DFT results

[HSE06 + transition-state theory with r2SCAN prefactors] Cl at an interstitial site in amorphous InGaZnO₄ formed by cooling at 270 K/ps, average over sites (remark: a learned potential made the glass; not checked against measurements; a lower hop is often missed; one hop doesn't show how mobile it is): log10 of the Cl hopping rate in s⁻¹ over the lowest barrier, charge state -1, at 100 °C = -0.4, log10 of the Cl hopping rate in s⁻¹ over the lowest barrier, charge state -1, at 250 °C = 3.3, log10 of the Cl hopping rate in s⁻¹ over the lowest barrier, charge state -1, at 400 °C = 5.3
[r2SCAN + transition-state theory] interstitial O in amorphous In-Ga-Zn oxide (In:Ga:Zn = 3:2:1), mean over sites (remark: a learned potential made the glass; not checked against measurements; it may sooner change its charge at some sites; a lower hop is often missed): log10 of the excess oxide-ion jump frequency per second via the lowest-barrier path, q = -2, at 100 °C = 2.3, log10 of the excess oxide-ion jump frequency per second via the lowest-barrier path, q = -2, at 250 °C = 5.3, log10 of the excess oxide-ion jump frequency per second via the lowest-barrier path, q = -2, at 400 °C = 6.9
[HISS + transition-state theory with r2SCAN prefactors] an O vacancy holding one H in amorphous In-Ga-Zn oxide (In:Ga:Zn = 1:2:1), mean over sites (remark: a learned potential made the glass; not checked against measurements; in r2SCAN it would probably ionise first at some sites): common logarithm of the jump frequency in s⁻¹ for the lowest-barrier H migration step among metal cations, charge state +1, at 400 °C = 0.7
[HSE06 + transition-state theory with r2SCAN prefactors] interstitial O in amorphous In-Ga-O with an In/Ga atomic ratio of 1/1, average over sites (remark: a learned potential made the glass; not checked against measurements; it may sooner change its charge at most sites; a lower hop is often missed): log10 k_hop, O-O bond passing to a different O pair via the lowest barrier, k in s⁻¹, q = 0, 100 °C = -3.8, log10 k_hop, O-O bond passing to a different O pair via the lowest barrier, k in s⁻¹, q = 0, 250 °C = 1.0, log10 k_hop, O-O bond passing to a different O pair via the lowest barrier, k in s⁻¹, q = 0, 400 °C = 3.7
[HSE06 (relaxed in HSE06) + transition-state theory with r2SCAN prefactors] one H atom captured in an O vacancy in a-InSiZnO_x (In:Si:Zn = 3:1:2), average over sites (remark: a learned potential made the glass; not checked against measurements): log10 k_hop(100 °C) in s⁻¹, minimum-Ea transfer of H from a metal cation to a lattice oxygen giving OH, charge state +1 = -0.1, log10 k_hop(250 °C) in s⁻¹, minimum-Ea transfer of H from a metal cation to a lattice oxygen giving OH, charge state +1 = 3.7, log10 k_hop(400 °C) in s⁻¹, minimum-Ea transfer of H from a metal cation to a lattice oxygen giving OH, charge state +1 = 5.9
[HSE06 (relaxed in HSE06) + transition-state theory with r2SCAN prefactors] interstitial O in amorphous In-Zn oxide (In:Zn = 2:1), mean over sites (remark: a learned potential made the glass; not checked against measurements; it may sooner change its charge at most sites; a lower hop is often missed): log10 of the excess oxide-ion jump frequency per second via the lowest-barrier path, q = -2, at 100 °C = 0.2, log10 of the excess oxide-ion jump frequency per second via the lowest-barrier path, q = -2, at 250 °C = 3.9, log10 of the excess oxide-ion jump frequency per second via the lowest-barrier path, q = -2, at 400 °C = 5.9
[r2SCAN + transition-state theory] Cl on O's site in amorphous In-Ga-Zn oxide (In:Ga:Zn = 2:2:1), mean over sites (remark: a learned potential made the glass; not checked against measurements; a lower hop is often missed; one hop doesn't show how mobile it is): log10 of the Cl hopping rate in s⁻¹ over the lowest barrier, charge state +1, at 100 °C = -1.7, log10 of the Cl hopping rate in s⁻¹ over the lowest barrier, charge state +1, at 250 °C = 2.6, log10 of the Cl hopping rate in s⁻¹ over the lowest barrier, charge state +1, at 400 °C = 5.0
[HISS + transition-state theory with r2SCAN prefactors] O vacancy holding one H in amorphous In-Nb oxide (In:Nb = 5:1), average over sites (remark: a learned potential made the glass; not checked against measurements): log10 k_hop(100 °C) in s⁻¹, minimum-Ea transfer of H from a metal cation to a lattice oxygen giving OH, charge state +1 = -5.5, log10 k_hop(250 °C) in s⁻¹, minimum-Ea transfer of H from a metal cation to a lattice oxygen giving OH, charge state +1 = -0.1, log10 k_hop(400 °C) in s⁻¹, minimum-Ea transfer of H from a metal cation to a lattice oxygen giving OH, charge state +1 = 2.9
[DD-PBE0 + transition-state theory with r2SCAN prefactors] interstitial H in amorphous In-Sb-O with an In/Sb atomic ratio of 5/1, average over sites (remark: a learned potential made the glass; not checked against measurements; only 4 of 12 sites gave a value; a larger cell would probably lower r2SCAN's barrier at most sites): log10 k_hop(100 °C) in s⁻¹, minimum-Ea transfer of H from a metal cation to a lattice oxygen giving OH, charge state -1 = 4.6, log10 k_hop(250 °C) in s⁻¹, minimum-Ea transfer of H from a metal cation to a lattice oxygen giving OH, charge state -1 = 7.0, log10 k_hop(400 °C) in s⁻¹, minimum-Ea transfer of H from a metal cation to a lattice oxygen giving OH, charge state -1 = 8.4
[HISS + transition-state theory with r2SCAN prefactors] hydrogen interstitial (H_i) in a-In-Ga-Sn-O with In:Ga:Sn = 4:1:1, average over sites (remark: a learned potential made the glass; not checked against measurements; in r2SCAN it would probably ionise first at most sites): common logarithm of the jump frequency in s⁻¹ for the lowest-barrier H migration step among metal cations, charge state -1, at 100 °C = 0.5, common logarithm of the jump frequency in s⁻¹ for the lowest-barrier H migration step among metal cations, charge state -1, at 250 °C = 4.2, common logarithm of the jump frequency in s⁻¹ for the lowest-barrier H migration step among metal cations, charge state -1, at 400 °C = 6.2
[HSE06 (relaxed in HSE06) + transition-state theory with r2SCAN prefactors] interstitial Cl in amorphous In-Ga-O with an In/Ga atomic ratio of 1/5, average over sites (remark: a learned potential made the glass; not checked against measurements; a lower hop is often missed; one hop doesn't show how mobile it is): log10 of the Cl hopping rate in s⁻¹ over the lowest barrier, charge state -1, at 100 °C = -4.3, log10 of the Cl hopping rate in s⁻¹ over the lowest barrier, charge state -1, at 250 °C = 0.7, log10 of the Cl hopping rate in s⁻¹ over the lowest barrier, charge state -1, at 400 °C = 3.4
[DD-PBE0 + transition-state theory with r2SCAN prefactors] interstitial H in amorphous Ga-Sn-O with an Ga/Sn atomic ratio of 1/1, average over sites (remark: a learned potential made the glass; not checked against measurements; in r2SCAN it would probably ionise first at some sites): common logarithm of the jump frequency in s⁻¹ for the lowest-barrier H migration step among metal cations, charge state -1, at 100 °C = -3.1, common logarithm of the jump frequency in s⁻¹ for the lowest-barrier H migration step among metal cations, charge state -1, at 250 °C = 1.4, common logarithm of the jump frequency in s⁻¹ for the lowest-barrier H migration step among metal cations, charge state -1, at 400 °C = 3.9
[r2SCAN + transition-state theory] oxygen interstitial (O_i) in a-In-Ga-Zn-O with In:Ga:Zn = 1:1:4, average over sites (remark: a learned potential made the glass; not checked against measurements; it may sooner change its charge at some sites; a lower hop is often missed): log10 of the excess oxide-ion jump frequency per second via the lowest-barrier path, q = -2, at 100 °C = 3.1, log10 of the excess oxide-ion jump frequency per second via the lowest-barrier path, q = -2, at 250 °C = 5.9, log10 of the excess oxide-ion jump frequency per second via the lowest-barrier path, q = -2, at 400 °C = 7.4
[r2SCAN + transition-state theory] interstitial H in amorphous In-Al-Zn oxide (In:Al:Zn = 3:1:2), mean over sites (remark: a learned potential made the glass; not checked against measurements; in r2SCAN it would probably ionise first at some sites): common logarithm of the jump frequency in s⁻¹ for the lowest-barrier H migration step among metal cations, charge state -1, at 100 °C = 3.1, common logarithm of the jump frequency in s⁻¹ for the lowest-barrier H migration step among metal cations, charge state -1, at 250 °C = 5.9, common logarithm of the jump frequency in s⁻¹ for the lowest-barrier H migration step among metal cations, charge state -1, at 400 °C = 7.4
[DD-PBE0 + transition-state theory with r2SCAN prefactors] an interstitial N2 molecule in amorphous In-Ga-Zn oxide (In:Ga:Zn = 2:1:3), mean over sites beside voids (remark: a learned potential made the glass; not checked against measurements; a lower hop is often missed; one hop doesn't show how mobile it is): log₁₀(k/s⁻¹) of the lowest-barrier N₂ migration hop at 100 °C, q = 0 = -11.0, log₁₀(k/s⁻¹) of the lowest-barrier N₂ migration hop at 250 °C, q = 0 = -4.2, log₁₀(k/s⁻¹) of the lowest-barrier N₂ migration hop at 400 °C, q = 0 = -0.4
[HSE06 + transition-state theory with r2SCAN prefactors] O vacancy in amorphous In2O3 (in cells of 150 atoms), average over sites (remark: a learned potential made the glass; not checked against measurements; leaves out hops that are too fast for the theory, which lowers the mean): base-10 logarithm of the transition-state-theory rate (per second) for the lowest-barrier vacancy hop, q = +2, 100 °C = 4.0, base-10 logarithm of the transition-state-theory rate (per second) for the lowest-barrier vacancy hop, q = +2, 250 °C = 6.6, base-10 logarithm of the transition-state-theory rate (per second) for the lowest-barrier vacancy hop, q = +2, 400 °C = 8.0
[HISS + transition-state theory with r2SCAN prefactors] interstitial O in amorphous Ga-Zn oxide (Ga:Zn = 1:5), mean over sites (remark: a learned potential made the glass; not checked against measurements; it may sooner change its charge at some sites; a lower hop is often missed): log10 of the excess oxide-ion jump frequency per second via the lowest-barrier path, q = -2, at 100 °C = 1.3, log10 of the excess oxide-ion jump frequency per second via the lowest-barrier path, q = -2, at 250 °C = 4.8, log10 of the excess oxide-ion jump frequency per second via the lowest-barrier path, q = -2, at 400 °C = 6.7
[r2SCAN + transition-state theory] O₂ molecule at an interstitial site in amorphous InGaZnO with an In:Ga:Zn ratio of 1:3:2, void-adjacent site average (remark: a learned potential made the glass; not checked against measurements; it may sooner change its charge at most sites; a lower hop is often missed; one hop doesn't show how mobile it is): log₁₀(k/s⁻¹) of the lowest-barrier O₂ migration hop at 100 °C, q = 0 = -11.5, log₁₀(k/s⁻¹) of the lowest-barrier O₂ migration hop at 250 °C, q = 0 = -4.7, log₁₀(k/s⁻¹) of the lowest-barrier O₂ migration hop at 400 °C, q = 0 = -0.9
[HISS + transition-state theory with r2SCAN prefactors] O vacancy in amorphous In-Ga-Sn-Zn oxide (In:Ga:Sn:Zn = 2:1:1:2), average over sites (remark: a learned potential made the glass; not checked against measurements; leaves out hops that are too fast for the theory, which lowers the mean): base-10 logarithm of the transition-state-theory rate (per second) for the lowest-barrier vacancy hop, q = +2, 100 °C = 4.2, base-10 logarithm of the transition-state-theory rate (per second) for the lowest-barrier vacancy hop, q = +2, 250 °C = 6.7, base-10 logarithm of the transition-state-theory rate (per second) for the lowest-barrier vacancy hop, q = +2, 400 °C = 8.0
[DD-PBE0 + transition-state theory with r2SCAN prefactors] oxygen vacancy in 1:1:1 amorphous In-Sn-Zn oxide (In:Sn:Zn cation ratio), average over sites (remark: a learned potential made the glass; not checked against measurements): base-10 logarithm of the transition-state-theory rate (per second) for the lowest-barrier vacancy hop, q = +2, 100 °C = 4.9, base-10 logarithm of the transition-state-theory rate (per second) for the lowest-barrier vacancy hop, q = +2, 250 °C = 7.2, base-10 logarithm of the transition-state-theory rate (per second) for the lowest-barrier vacancy hop, q = +2, 400 °C = 8.5
[r2SCAN + transition-state theory] an O vacancy holding one H in amorphous In-W oxide (In:W = 14:1), mean over sites (remark: a learned potential made the glass; not checked against measurements; only 4 of 12 sites gave a value; in r2SCAN it would probably ionise first at some sites): log10 of the lowest-barrier hop's rate per second (charge +1, the O about the H rearrange, at 100 °C) = 7.7, log10 of the lowest-barrier hop's rate per second (charge +1, the O about the H rearrange, at 250 °C) = 9.3, log10 of the lowest-barrier hop's rate per second (charge +1, the O about the H rearrange, at 400 °C) = 10.1
[DD-PBE0 + transition-state theory with r2SCAN prefactors] interstitial F in amorphous In-Ga-O with an In/Ga atomic ratio of 2/1, average over sites (remark: a learned potential made the glass; not checked against measurements; a lower hop is often missed; one hop doesn't show how mobile it is; leaves out hops that are too fast for the theory, which lowers the mean): log10 of the F hopping rate in s⁻¹ over the lowest barrier, charge state -1, at 100 °C = -1.2, log10 of the F hopping rate in s⁻¹ over the lowest barrier, charge state -1, at 250 °C = 2.8, log10 of the F hopping rate in s⁻¹ over the lowest barrier, charge state -1, at 400 °C = 5.1
[HSE06 + transition-state theory with r2SCAN prefactors] interstitial H in amorphous In-Ga-Sn oxide (In:Ga:Sn = 1:1:1), mean over sites (remark: a learned potential made the glass; not checked against measurements; in r2SCAN it would probably ionise first at some sites; a larger cell would probably lower r2SCAN's barrier at some sites): log10 k_hop(100 °C) in s⁻¹, minimum-Ea transfer of H from a metal cation to a lattice oxygen giving OH, charge state -1 = 1.1, log10 k_hop(250 °C) in s⁻¹, minimum-Ea transfer of H from a metal cation to a lattice oxygen giving OH, charge state -1 = 4.6, log10 k_hop(400 °C) in s⁻¹, minimum-Ea transfer of H from a metal cation to a lattice oxygen giving OH, charge state -1 = 6.7
[r2SCAN + transition-state theory] H₂ molecule at an interstitial site in amorphous InGaZnO with an In:Ga:Zn ratio of 1:1:2, void-adjacent site average (remark: a learned potential made the glass; not checked against measurements): log₁₀(k/s⁻¹) of the lowest-barrier H₂ migration hop at 100 °C, q = 0 = 0.1
[r2SCAN + transition-state theory] an interstitial O2 molecule in amorphous Ga-Zn oxide (Ga:Zn = 5:1), mean over sites beside voids (remark: a learned potential made the glass; not checked against measurements; it may sooner change its charge at most sites; a lower hop is often missed; one hop doesn't show how mobile it is): log₁₀(k/s⁻¹) of the lowest-barrier O₂ migration hop at 100 °C, q = 0 = -10.5, log₁₀(k/s⁻¹) of the lowest-barrier O₂ migration hop at 250 °C, q = 0 = -4.0, log₁₀(k/s⁻¹) of the lowest-barrier O₂ migration hop at 400 °C, q = 0 = -0.3
[r2SCAN + transition-state theory] oxygen interstitial (O_i) in a-In-Ga-Zn-O with In:Ga:Zn = 5:1:6, average over sites (remark: a learned potential made the glass; not checked against measurements; it may sooner change its charge at some sites; a lower hop is often missed): log10 of the excess oxide-ion jump frequency per second via the lowest-barrier path, q = -2, at 100 °C = 2.7, log10 of the excess oxide-ion jump frequency per second via the lowest-barrier path, q = -2, at 250 °C = 5.5, log10 of the excess oxide-ion jump frequency per second via the lowest-barrier path, q = -2, at 400 °C = 7.1
[HISS + transition-state theory with r2SCAN prefactors] oxygen vacancy in 4:2:3 amorphous In-Ga-Zn oxide (In:Ga:Zn cation ratio), average over sites (remark: a learned potential made the glass; not checked against measurements): base-10 logarithm of the transition-state-theory rate (per second) for the lowest-barrier vacancy hop, q = +2, 100 °C = 5.1
[DD-PBE0 + transition-state theory with r2SCAN prefactors] hydrogen interstitial (H_i) in a-In-W-Zn-O with In:W:Zn = 3:1:2, average over sites (remark: a learned potential made the glass; not checked against measurements): log10 k_hop(100 °C) in s⁻¹, minimum-Ea transfer of H from a metal cation to a lattice oxygen giving OH, charge state -1 = 0.6, log10 k_hop(250 °C) in s⁻¹, minimum-Ea transfer of H from a metal cation to a lattice oxygen giving OH, charge state -1 = 4.1, log10 k_hop(400 °C) in s⁻¹, minimum-Ea transfer of H from a metal cation to a lattice oxygen giving OH, charge state -1 = 6.1
[DD-PBE0 + transition-state theory with r2SCAN prefactors] oxygen interstitial (O_i) in a-In-Ga-Zn-O with In:Ga:Zn = 3:1:2, average over sites (remark: a learned potential made the glass; not checked against measurements; it may sooner change its charge at some sites; a lower hop is often missed; leaves out hops that are too fast for the theory, which lowers the mean): log10 of the excess oxide-ion jump frequency per second via the lowest-barrier path, q = -2, at 100 °C = 3.3, log10 of the excess oxide-ion jump frequency per second via the lowest-barrier path, q = -2, at 250 °C = 6.1, log10 of the excess oxide-ion jump frequency per second via the lowest-barrier path, q = -2, at 400 °C = 7.6
[DD-PBE0 + transition-state theory with r2SCAN prefactors] interstitial O in amorphous In-Zn-O with an In/Zn atomic ratio of 1/1, average over sites (remark: a learned potential made the glass; not checked against measurements; it may sooner change its charge at most sites; a lower hop is often missed): log10 k_hop, O-O bond passing to a different O pair via the lowest barrier, k in s⁻¹, q = 0, 100 °C = -7.7, log10 k_hop, O-O bond passing to a different O pair via the lowest barrier, k in s⁻¹, q = 0, 250 °C = -1.7, log10 k_hop, O-O bond passing to a different O pair via the lowest barrier, k in s⁻¹, q = 0, 400 °C = 1.6
[HISS + transition-state theory with r2SCAN prefactors] interstitial H in amorphous In-Ge-O with an In/Ge atomic ratio of 5/1, average over sites (remark: a learned potential made the glass; not checked against measurements; only 5 of 18 sites gave a value; in r2SCAN it would probably ionise first at some sites): log10 k_hop(100 °C) in s⁻¹, minimum-Ea transfer of H from a metal cation to a lattice oxygen giving OH, charge state -1 = 3.2, log10 k_hop(250 °C) in s⁻¹, minimum-Ea transfer of H from a metal cation to a lattice oxygen giving OH, charge state -1 = 5.9, log10 k_hop(400 °C) in s⁻¹, minimum-Ea transfer of H from a metal cation to a lattice oxygen giving OH, charge state -1 = 7.4
[DD-PBE0 + transition-state theory with r2SCAN prefactors] H₂ molecule at an interstitial site in amorphous InGaZnO with an In:Ga:Zn ratio of 3:1:1, void-adjacent site average (remark: a learned potential made the glass; not checked against measurements): log₁₀(k/s⁻¹) of the lowest-barrier H₂ migration hop at 100 °C, q = 0 = -1.8, log₁₀(k/s⁻¹) of the lowest-barrier H₂ migration hop at 250 °C, q = 0 = 2.2, log₁₀(k/s⁻¹) of the lowest-barrier H₂ migration hop at 400 °C, q = 0 = 4.4